DFT (PBEsol) predicts that ScAl3N4 (P3m1) (at 4 GPa) has a lowest optical phonon at the zone centre (negative if imaginary) of 118.1 cm⁻¹, a mean electronic relative permittivity of 5.306, a long-wavelength refractive index (mean over directions) of 2.304 and a birefringence (extraordinary less ordinary index) of -0.007.
optB88-vdW predicts that ordered Mg<sub>0.5</sub>Zn<sub>0.5</sub>Se (P-4m2, #115) has an electron effective mass of 0.13 m_e.
Stillinger-Weber (force field) predicts that ordered CdS<sub>0.5</sub>Se<sub>0.5</sub> (Pm, #6) (-1% uniaxial deformation along [100]) has a volume of 26 Å³/atom.
DFT (PBE) predicts that K<sub>3</sub>CoF<sub>6</sub> (potassium hexafluorocobaltate(III)) (Fm-3m, #225) has a magnetic moment of 0.4 μB/atom.
DFT (PBEsol) gives HfIn<sub>3</sub>N<sub>4</sub> (Pm-3m, #221) (fixed HfTi<sub>3</sub>N<sub>4</sub> cell) a density of states within about 0.2 eV of the Fermi level of 0.214 states/eV per atom.
CHGNet 0.3.0 (machine-learned potential) predicts that ordered In<sub>0.5</sub>Ga<sub>0.5</sub>Te (I4/mcm, #140) (+2.4% biaxial strain parallel to (001)) (remark: without LO-TO splitting) has a highest zone-center phonon of 158 cm-1.
SevenNet-0 (machine-learned potential) predicts that SrFe<sub>2</sub>P<sub>2</sub> (I4/mmm, #139) has a formation energy of -0.9 eV/atom.
PBE0+D3(BJ) predicts that HfPtS<sub>4</sub> (P2/m, #10) (+1.6% biaxial strain parallel to (001)) (remark: doubtful: it includes the strain energy of another functional's geometry) has an energy relative to the unstrained cell of 6.115 meV/atom.